| formula | space group | system | theory | remark | specific surface energy [J/m^2] |
|---|---|---|---|---|---|
| monoclinic lithium tetraiodogallate (LiGaI4) | #14 | (111) face | r2SCAN+rVV10 | - | 0.19 |
| (11-23)-oriented rhombohedral MnFe3Si4 surface | #146 | - | DFT-r2SCAN | - | 1.97 |
| (3-1-21)-oriented rhombohedral Fe3NiGe4 surface | #146 | - | DFT-r2SCAN | - | 1.18 |
| (111)-oriented orthorhombic Zr2Rh3Si4 surface | #64 | - | DFT-r2SCAN | - | 1.85 |
| (11-20)-oriented hexagonal Co2BeGe surface | #187 | - | DFT-r2SCAN | - | 0.83 |
| (021)-oriented orthorhombic ThVO4 surface | #36 | - | DFT-r2SCAN | - | 1.12 |
| (114)-oriented tetragonal AgAs2P surface | #122 | - | r2SCAN+rVV10 | may be polar | 0.55 |
| (11-22)-oriented hexagonal ordered NiSe0.25S0.75 surface | #187 | - | DFT-r2SCAN | may be polar | 0.86 |
| (113)-oriented tetragonal Co2Al2Si surface | #116 | no spin | DFT-r2SCAN | - | 1.91 |
| (11-1)-oriented monoclinic ordered Hg0.5Cd0.5O surface | #12 | - | r2SCAN+rVV10 | - | 0.63 |
| (211)-oriented cubic barium chloride surface | #225 | - | r2SCAN+rVV10 | - | 0.44 |
| MnFe2B | Pnma | (001) surface | DFT-PBEsol | - | 3.38 |
| (110)-oriented orthorhombic ErCrCoSi2 surface | #67 | - | DFT-r2SCAN | - | 1.79 |
| (112)-oriented tetragonal InSn2Sb surface | #122 | - | r2SCAN+rVV10 | - | 0.53 |
| Li2Sc3AsS4 | R-3m | (10-17) surface | DFT-r2SCAN | - | 0.64 |
| V9Mn12InGa2 | I4/mmm | (101) surface | DFT-r2SCAN | - | 2.01 |